{"formula": "LiSr3TaO6", "sg": "R-3c", "xc": "HSE", "ε_inf": 3.51, "min ω_opt(Γ) [cm⁻¹]": 66, "highest Γ-point phonon frequency including LO–TO splitting [cm⁻¹]": 761}
{"formula": "zeta-V2O5", "sg": "C2/m", "measured": "V2O5 (Pmmn): electronic permittivity 4", "xc": "r²SCAN", "ε_inf": 5.11}